First-principles data

- La2Rh4AlGe3 (space group P-4m2), neutral vacant germanium site (4-fold site), 30-atom cell, μ_i = μ_i(pure element): r²SCAN formation energy E_f 1.83 eV
- (100)-oriented BaPd2P4 surface (space group I4/mmm), film 10.2 angstroms in thickness: r2SCAN-L workfunction 4.20 eV